Computed values

Crystal; Symmetry; System; Functional; Remark; Result; experiment
rhombohedral Br3 Sn1 Tl1; No. 161; -; DD-r²SCANH; -; "calculated widest gap near the Fermi level 2.331 eV; calculated gap between filled and empty levels 2.331 eV"; -
rhombohedral indium sulfide; No. 167; As_S, substitution level 1/18; evGW0@r²SCAN; -; "calculated widest gap near the Fermi level 0.492 eV; calculated gap between filled and empty levels 0.492 eV"; undoped In2S3 (β, I41/amd): band gap 2.0 eV (direct)
trigonal Ag2 Ba1 P2 Sr1; No. 164; -; r²SCAN; -; "calculated widest gap near the Fermi level 0.403 eV; calculated gap between filled and empty levels 0.403 eV"; -
monoclinic Mg1 S1 Se7 Zn7; No. 8; Cu_Zn (site 5 of 5), 7.14% Cu-doped; B1WC; -; "calculated widest gap near the Fermi level 1.689 eV; calculated gap between filled and empty levels 0.000 eV; net spin moment of the cell 0.995 μB; largest spin moment on one atom 0.223 μB"; -
orthorhombic Al3 B2 In3 N8; No. 35; -; HSE; -; "calculated widest gap near the Fermi level 2.281 eV; calculated gap between filled and empty levels 2.281 eV"; -
tetragonal Ag1 Al1 Se4 Sn1; No. 82; P_Se, substitution level 1/20; HSE; -; "calculated widest gap near the Fermi level 1.422 eV; calculated gap between filled and empty levels 1.422 eV; net spin moment of the cell 1 μB; largest spin moment on one atom 0.457 μB"; undoped Ag1 Al1 Se4 Sn1 (tetragonal): band gap 1.85 eV
monoclinic Hg2 Mg2 S5 Zn1; No. 8; Te_S (next to 2 Hg, 1 Mg and 1 Zn), substitution level 1/15; r²SCAN50; -; "calculated widest gap near the Fermi level 4.446 eV; calculated gap between filled and empty levels 4.446 eV"; -
orthorhombic Al1 As3 Ga3 N1; No. 25; Ga_Al×, simulation box of 32 atoms; HSE; -; "calculated widest gap near the Fermi level 0.622 eV; calculated gap between filled and empty levels 0.622 eV"; -
SrInGeH; P3m1; Sn substituting for Ge, 1 in 9; HSE; -; "calculated widest gap near the Fermi level 0.919 eV; calculated gap between filled and empty levels 0.919 eV"; -
orthorhombic indium niobate; No. 30; Ge_In, substitution level 1/4; TM; -; "calculated widest gap near the Fermi level 3.074 eV; calculated gap between filled and empty levels 0.000 eV"; -
Ge3Si2; C2/c; neutral Ge-on-Si antisite (next to 4 Ge), 50-atom cell; PBE0; -; "calculated widest gap near the Fermi level 1.778 eV; calculated gap between filled and empty levels 1.778 eV"; Si0.4Ge0.6 (alloy, amorphous): optical gap 1.53 eV (film, hydrogenated (about 10 at.% H), E04 gap (absorption 10^4 cm-1), photothermal deflection spectroscopy)
tetragonal Ge1 O8 Zr3; No. 121; Au_Zr (8-fold site), substitution level 1/6; GGA-PBEsol; doubtful: the cell isn't fully relaxed; "calculated widest gap near the Fermi level 2.583 eV; calculated gap between filled and empty levels 0.000 eV"; -
trigonal Hf2 N3 Na1; No. 164; Ag_Na, substitution level 1/4; HSE12s+SOC; -; "calculated widest gap near the Fermi level 2.791 eV; calculated gap between filled and empty levels 2.791 eV"; -
monoclinic Al6 Ga1 N1 P6; No. 8; Cd_Al (site 2 of 6), substitution level 1/18; HSE; -; "calculated widest gap near the Fermi level 1.258 eV; calculated gap between filled and empty levels 0.000 eV"; -
tetragonal Ba1 Na2 Se4 Si1; No. 121; Se_Si×, simulation box of 32 atoms; rev-vdW-DF2; -; "calculated widest gap near the Fermi level 1.308 eV; calculated gap between filled and empty levels 1.308 eV"; -
cubic Al6 B1 Ga1 N8; No. 216; Li_i×, simulation box of 32 atoms; PBE0; doubtful; "calculated widest gap near the Fermi level 2.660 eV; net spin moment of the cell 0.500 μB; largest spin moment on one atom 0.137 μB"; -
Y2CBr2; R-3m; Ge substituting for C, 1 in 7; rVV10; -; "calculated widest gap near the Fermi level 0.647 eV; calculated gap between filled and empty levels 0.647 eV"; -
SnPt3S4Se4; P3m1; neutral Sn-on-Pt antisite (site 2 of 3), 36-atom cell; HSE06+D3(BJ); -; "calculated widest gap near the Fermi level 0.612 eV; calculated gap between filled and empty levels 0.612 eV"; -
SrSeO3; Pnma; -; GGA-PBEsol; -; "calculated widest gap near the Fermi level 3.820 eV; calculated gap between filled and empty levels 3.820 eV"; -
tetragonal S2 Se1 Zn3; No. 119; In_Zn (next to 4 S), substitution level 1/15; HSE; doubtful: the moment doesn't fit the electron count, so bands are partly filled on this k-mesh; "calculated widest gap near the Fermi level 1.984 eV; calculated gap between filled and empty levels 0.000 eV; net spin moment of the cell 0.750 μB; largest spin moment on one atom 0.242 μB"; -
monoclinic Ba2 La1 O6 Sb1; No. 12; -; HSE; -; "calculated widest gap near the Fermi level 5.860 eV; calculated gap between filled and empty levels 5.860 eV"; -
orthorhombic tantalum pentoxide; No. 65; Gd_Ta, substitution level 1/12; DD-RSH-CAM; -; "calculated widest gap near the Fermi level 2.383 eV; calculated gap between filled and empty levels 2.109 eV; net spin moment of the cell 5 μB; largest spin moment on one atom 6.855 μB"; undoped Ta2O5 (phase not stated): band gap 4.0 eV (approximate)
triclinic potassium manganese chloride; No. 2; V_Mn×, simulation box of 30 atoms; GGA-PBEsol; doubtful; calculated widest gap near the Fermi level 0.565 eV; -
BeCd2O3; Cmc21; Zn substituting for Cd, 1 in 16; GW (G0W0 from r²SCAN); -; "calculated widest gap near the Fermi level 2.009 eV; calculated gap between filled and empty levels 2.009 eV"; -